Calculated properties

an interstitial P atom beneath the tetragonal MoSi2(112) surface with Si termination (1.2 P atoms/nm², lowest-energy site within 2.15 Å below the surface) was studied in rev-vdW-DF2 (remark: a host atom moved far off its site; metastable, as a structure with a displaced host atom lies over 1 eV lower), where its P z-coordinate relative to the top atoms of the clean slab (positive towards vacuum) equals -1.85 angstrom, its shortest P–Si distance equals 2.20 angstrom, its shortest P–Mo distance equals 2.25 angstrom and its P Bader charge equals -1.35 e.